Ti$_{29}$N$_{30}$ (P4/m, No. 83) / r2SCAN / compression modulus 290 GPa
Sr5LaV2O7N3 (P-1) / r2SCAN / shear modulus of elasticity 50 GPa / elastic modulus (E) 122 GPa
NiFe$_2$(PO$_4$)$_2$ (P2$_1$/c, No. 14) / r2SCAN+U / enthalpy of formation -2.11 eV atom⁻¹
CaCu$_3$O$_4$ (Pm$\bar{3}$n, No. 223) / r2SCAN+U+rVV10 / volume per atom 10.6 Å3/atom
Sr$_7$Ti$_6$Nb$_2$O$_{24}$ (R32, No. 155) / HSE06 / enthalpy of formation -3.18 eV atom⁻¹
NaY$_2$Se$_3$ (P6$_3$/mmc, No. 194) / r2SCAN / compression modulus 51 GPa
LaYI$_2$Cl$_4$ (R32, No. 155), (0001) facet / r2SCAN / surface energy σ 0.01 J/m^2
K$_2$Sc$_9$Te$_{12}$ (P$\bar{3}$1m, No. 162) / r2SCAN+rVV10 / shear modulus of elasticity 22 GPa / elastic modulus (E) 55 GPa
Ba3V4O13 (C2/c) / r2SCAN / volumetric mass density 4.05 g/cm3 / energy above the convex hull of competing phases 2 meV/atom / atomization energy per atom 6.04 eV atom⁻¹
BeGaAlSiN4 (Pc) / r2SCAN / shear modulus of elasticity 148 GPa / elastic modulus (E) 362 GPa
CoTa$_3$Se$_6$ (P6$_3$22, No. 182) / r2SCAN / compression modulus 78 GPa
AuAl$_{31}$As$_{31}$I (R3m, No. 160) / r2SCANh / magnetic moment per atom 0.00 μB/atom
MgWN$_2$ (P6$_3$/mmc, No. 194) / r2SCAN / volumetric mass density 10.13 g/cm3 / energy above the convex hull of competing phases -198 meV/atom / atomization energy per atom 5.89 eV atom⁻¹
KAl$_2$PSe$_2$ (P$\bar{4}$m2, No. 115) / r2SCAN / volume per atom 24.3 Å3/atom
Ti7MoN8 (Cmmm) / r2SCAN / volumetric mass density 5.90 g/cm3 / atomization energy per atom 6.53 eV atom⁻¹ / DOS at the Fermi level 0.378 per eV per atom
Lu$_3$CuGeS$_7$ (P6$_3$, No. 173) / r2SCAN / volume per atom 19.9 Å3/atom
Na$_3$SbO (P1, No. 1) / r2SCAN / volumetric mass density 3.09 g/cm3 / energy above the convex hull of competing phases 53 meV/atom / atomization energy per atom 2.77 eV atom⁻¹
La$_{10}$Bi$_8$O$_{27}$ (P1, No. 1) / r2SCAN / volumetric mass density 7.09 g/cm3 / energy above the convex hull of competing phases 3 meV/atom / atomization energy per atom 5.65 eV atom⁻¹
W2Be3Si (Cmcm) / r2SCAN / shear modulus of elasticity 172 GPa / elastic modulus (E) 416 GPa
TiGaAlGe (P4/nmm, No. 129), (111) facet / LDA / work function φ 4.42 eV
NbMnSb (P4/nmm) / r2SCAN / volume per atom 19.9 Å3/atom
Ba$_6$Mn$_5$Cr$_2$O$_3$(PO$_4$)(P$_2$O$_7$)$_5$ (P1, No. 1) / r2SCAN+U / volumetric mass density 4.17 g/cm3
A-type Nd$_2$O$_3$, (01$\bar{1}$1) facet / G0W0@r2SCAN, with the vacuum from r2SCAN (remark: about 0.5 eV more on a face of like energy; 4f levels left out) / E$_{vac}$ − E$_{VBM}$ at the G0W0 level 6.57 eV / depth of the G0W0 quasiparticle conduction band edge below the vacuum level 0.78 eV
Zr9Ga2C6 (C2/m) / r2SCAN / magnetic moment per atom 0.00 μB/atom
TiNbSnB$_3$ (P$\bar{6}$m2, No. 187) / r2SCAN / shear modulus of elasticity 108 GPa / elastic modulus (E) 268 GPa
BeSiN2 (Pca21) / r2SCAN, averaged at 300 K, over all directions / avg. m$_h$* 1.94 m₀
Zr$_3$Re$_2$OsSi$_2$B (Amm2, No. 38), (111) facet / r2SCAN / surface energy σ 2.68 J/m^2
TiTa$_3$S$_6$ (P6$_3$/mcm, No. 193) / r2SCAN+rVV10 (remark: the magnetic order is undecided) / magnetic moment per atom 0.10 μB/atom
KBiNiTeO6 (Pc) / r2SCANh / magnetic moment per atom 0.00 μB/atom
Na2HfGeO5 (P21/c) / DD-RSH-CAM with spin-orbit coupling / calculated energy gap 6.98 eV
Pt$_8$PTe$_7$ (R3m, No. 160), element: H / r2SCAN / calculated band gap after filling with hydrogen 0.00 eV
MgInO(BO$_3$) warwickite / r2SCAN / volumetric mass density 4.76 g/cm3 / atomization energy per atom 5.58 eV atom⁻¹